Calculated properties

r²SCAN+D3(BJ) predicts that 1T-titanium(IV) selenide (uniaxially strained by +2.4% along [112̄0]) has an average strain perpendicular to the loading direction of -0.626 %.
HSE06 hybrid DFT gives BaZnO2 (space group P3121) (-2% uniaxial strain along [1-100]) an average strain perpendicular to the loading direction of 0.692 %.
r²SCAN+D3(BJ) predicts that ordered In₀.₅Ga₀.₅S (space group #160) (uniaxially strained by -1% along [0001]) has an average strain perpendicular to the loading direction of 0.102 %.
r2SCAN meta-GGA predicts that C₃Si₅ (space group #121) (uniaxially strained by +1.5% along [001]) has an average strain perpendicular to the loading direction of -0.363 %.